Calculated properties

crystal & space group & case & theory & remark & result & experimental value \\
\hline
rock-salt magnesium monoxide & - & neutral missing O atom (v_O), 54-atom cell, Mg-rich growth conditions & PET-OMat-S (machine-learned potential) & - & E_form 1.60 eV & - \\
SnSi2Ge3 & Cmc21 & - & LDA & - & E_form 0.04 eV/atom & - \\
VO2 (vanadium(IV) oxide) & Pnma & (010) facet, film 5.7 angstroms in thickness & PBEsol & - & largest atomic spin magnetic moment 1.034 μ_B & - \\
HfZrGeSiO8 & I-4 & - & PBEsol & doubtful: the k-points may have missed a band edge, or a crossing of bands & electron band mass 1.66 m_e & - \\
rock-salt caesium hydride & Fm-3m & - & PBE0 & - & theoretical energy band gap 3.30 eV & band gap = 4.4 eV (at zero pressure) \\
Pt2GeSi(110) & P4mm & film 9.8 angstroms in thickness & PBE & doubtful: it includes the strain energy of another functional's geometry & surface energy per unit area 0.47 J m⁻² & - \\
HfSnS2Se2 & P3m1 & neutral missing S atom (v_S) (next to 3 Hf), 24-site supercell & PBE+D3(BJ) & doubtful: the moment doesn't fit the electron count, so bands are partly filled on this k-mesh & total spin magnetic moment of the cell 1.543 μ_B; largest atomic spin magnetic moment 0.214 μ_B & - \\
In2NSb & R3m & - & PET-OMAD-S (machine-learned potential) & - & E_form 0.28 eV/atom & - \\
ZrTa7C8 & I4/mmm & neutral missing Ta atom (v_Ta) (site 3 of 3), 32-site supercell & PBEsol & - & electronic density of states near the Fermi level (within about 0.4 eV) 0.256 states/eV per atom & - \\
monoclinic cobalt monogermanide(100) & - & film 11.6 angstroms in thickness & BLYP & doubtful: it includes the strain energy of another functional's geometry & surface energy per unit area 1.03 J m⁻² & - \\
Ga3Al4P7 & R3m & - & r2SCAN & - & unit cell dimension a 3.867 Å; c-axis length 66.29 Å & - \\
ScInAlN3 & P3m1 & N-site O (O_N) (next to 3 Al and 3 Sc), 1 of 12 replaced & LDA & - & substitutional energy -1.97 eV & - \\